Simulation summary

Task: estimate the r2SCAN+rVV10 result for Cs2BiBr5 in Pnma.
Answer: mean Bader effective charge QB of Cs 0.84 e, mean Bader effective charge QB of Bi 1.54 e and mean Bader effective charge QB of Br -0.64 e

Task: estimate the r2SCAN+U result for BaO11V6 in Cmcm, No. 63.
Answer: mean Bader effective charge QB of Ba 1.60 e, mean Bader effective charge QB of V 2.03 e and mean Bader effective charge QB of O -1.25 e

Q: What does DFT (r2SCAN) give for Ba3CrN3 in P63/m?
A: The mean Bader effective charge QB of Ba is 1.26 e, the mean Bader effective charge QB of Cr is 1.13 e and the mean Bader effective charge QB of N is -1.56 e.

Q: What does r2SCAN+U give for BaF7GaMn in C2/c, No. 15?
A: The mean Bader effective charge QB of Ba is 1.77 e, the mean Bader effective charge QB of Mn is 1.67 e, the mean Bader effective charge QB of Ga is 2.19 e and the mean Bader effective charge QB of F is -0.80 e.

Q: What does DFT (r2SCAN) give for Ag2F9K3Mg in P4/mmm, No. 123?
A: The mean Bader effective charge QB of K is 0.91 e, the mean Bader effective charge QB of Ag is 1.23 e, the mean Bader effective charge QB of Mg is 1.80 e and the mean Bader effective charge QB of F is -0.78 e.

Q: What does DFT (r2SCAN) give for C2CaCoFe in I-4m2, No. 119?
A: The mean Bader effective charge QB of Ca is 1.42 e, the mean Bader effective charge QB of Fe is 0.60 e, the mean Bader effective charge QB of Co is 0.41 e and the mean Bader effective charge QB of C is -1.21 e.

Task: estimate the DFT (r2SCAN) result for Ag4BiP10 in R3m, No. 160.
Answer: mean Bader effective charge QB of Ag 0.14 e, mean Bader effective charge QB of Bi 0.61 e and mean Bader effective charge QB of P -0.12 e

Task: estimate the r2SCAN+rVV10 result for C14H13NO4S in P21, No. 4.
Answer: mean Bader effective charge QB of C 0.10 e, mean Bader effective charge QB of H 0.15 e, mean Bader effective charge QB of O -1.31 e, mean Bader effective charge QB of N -1.40 e and mean Bader effective charge QB of S 3.18 e